{"compound": "monoclinic Mn₃NbO₈", "space_group": "P2", "method": "r2SCAN+U", "calculated E_gap [eV]": 0.00}
{"compound": "Pb4TiGe3O12", "space_group": "R3m", "method": "DD-r2SCANH with spin-orbit coupling", "calculated E_gap [eV]": 2.36}